LAK predicts that Ti₄GaIn (P-6m2, #187) has a density of states within about 0.2 eV of the Fermi level of 1.027 states/eV per atom.

HSEsol predicts that SrCaAg₂ (P4/mmm, #123) has a density of states within about 0.2 eV of the Fermi level of 0.683 states/eV per atom.

r2SCAN+SOC predicts that Rh5Al3 (Cmmm) has a density of states within about 0.2 eV of the Fermi level of 0.547 states/eV per atom.

DFT-HSE06 gives HfNb₂Al (P4/mmm, #123) (at the lattice parameters of TaNb₂Al) a density of states within about 0.2 eV of the Fermi level of 0.660 states/eV per atom and a mean Fermi velocity of 3.824 10⁵ m/s.

DFT-HSE06 predicts that Mg₄AlSn (P4/mmm, #123) has a density of states within about 0.2 eV of the Fermi level of 0.292 states/eV per atom.

DFT-r2SCAN gives SrPdZnGa (R3m, #160) a density of states within about 0.2 eV of the Fermi level of 0.453 states/eV per atom, a mean Fermi velocity of 5.371 10⁵ m/s, a Drude plasma energy (mean over directions) of 4.716 eV, a Drude plasma energy (in the basal plane) of 5.629 eV, a Drude plasma energy (along c) of 1.835 eV and a resistivity times mean free path, ρλ (mean over directions) of 17.88 10⁻¹⁶ Ω m².

DFT-PBEsol gives TaNi₅ (F-43m, #216) (uniaxial strain ε = +2.4% along [111]) a density of states within about 0.2 eV of the Fermi level of 0.758 states/eV per atom, an energy relative to the unstrained cell of 6.499 meV/atom and a uniaxial stress, positive in tension of 7.503 GPa.

DFT (LDA) predicts that LaRh₂Pt₃ (Cmmm, #65) has a density of states within about 0.2 eV of the Fermi level of 0.696 states/eV per atom.

r2SCAN+SOC predicts that NaAuZn₂Sn (I4mm, #107) (at the lattice parameters of SrAuZn₂Sn) has a density of states within about 0.2 eV of the Fermi level of 0.369 states/eV per atom.

DFT (LDA) predicts that ScZr₂MgN (P4/mmm, #123) has a density of states within about 0.2 eV of the Fermi level of 0.464 states/eV per atom.

vdW-DF predicts that BaLaZn₂Ge₂ (P-3m1, #164) (at the lattice parameters of BaLaZn₂Si₂) has a density of states within about 0.2 eV of the Fermi level of 0.498 states/eV per atom.

MS-B86bl gives Ru₂CuAl (P4mm, #99) a density of states within about 0.2 eV of the Fermi level of 0.570 states/eV per atom and a mean Fermi velocity of 2.357 10⁵ m/s.

r2SCAN+D4+SOC gives SbGa₂B₂P₅ (R3m, #160) (under 1.5 GPa) a density of states within about 0.2 eV of the Fermi level of 0.226 states/eV per atom.

DFT (LDA) predicts that LaMgGa₂Al (I-4m2, #119) has a density of states within about 0.2 eV of the Fermi level of 0.473 states/eV per atom.

optB88-vdW gives SrCuO₂ (Cmcm, #63) (under 7.5 GPa) a density of states within about 0.2 eV of the Fermi level of 0.173 states/eV per atom.

DFT (LDA) gives SnMoS₄ (Cm, #8) a density of states within about 0.2 eV of the Fermi level of 0.373 states/eV per atom.

SCAN predicts that WAl₅ (R32, #155) (uniaxial strain ε = +3.6% along [1-100]) has a density of states within about 0.2 eV of the Fermi level of 0.238 states/eV per atom.

WC gives PdCu₄Bi (F-43m, #216) a density of states within about 0.2 eV of the Fermi level of 0.401 states/eV per atom.

DFT-HSE06 gives Rh₂Cu₃ (R-3m, #166) a density of states within about 0.2 eV of the Fermi level of 0.536 states/eV per atom, a spin polarisation near the Fermi level of -61.36 % and a largest spin moment on one atom of 1.156 μB.

HSE12s gives NbRuGe (P-6m2) a density of states within about 0.2 eV of the Fermi level of 0.377 states/eV per atom and a mean Fermi velocity of 7.256 10⁵ m/s.

SCAN+rVV10 predicts that SrScPt2Ga2 (P-3m1) has a density of states within about 0.2 eV of the Fermi level of 0.522 states/eV per atom.

DFT (LDA) predicts that Ti₄InMgC₂ (P-6m2, #187) has a density of states within about 0.2 eV of the Fermi level of 0.609 states/eV per atom.

As measured, unstrained MnCo2Ge (L21, Fm-3m) has an ordered moment of 3.6 μB (for Mn). r2SCAN+rVV10 gives full-Heusler MnCo₂Ge (-1.5% (001) biaxial strain) a density of states within about 0.2 eV of the Fermi level of 0.307 states/eV per atom, a mean Fermi velocity of 5.472 10⁵ m/s, a spin polarisation near the Fermi level of 84.03 %, a largest spin moment on one atom of 3.202 μB, an energy relative to the unstrained cell of 4.957 meV/atom and a mean in-plane stress, positive in tension of -4.613 GPa.

DFT-PBEsol predicts that La2AsTe (R-3m) (+1% biaxial strain in the (11-20) plane) has a density of states within about 0.2 eV of the Fermi level of 0.445 states/eV per atom, a mean Fermi velocity of 5.356 10⁵ m/s, an energy relative to the unstrained cell of 2.227 meV/atom and a mean in-plane stress, positive in tension of 1.157 GPa.